DFT results

At the r²SCAN+rVV10 level, FrV5Te8 in C2/m shows a mean Bader basin volume (Fr) of 38.1 Å³, a mean Bader basin volume (V) of 12.1 Å³ and a mean Bader basin volume (Te) of 35.4 Å³.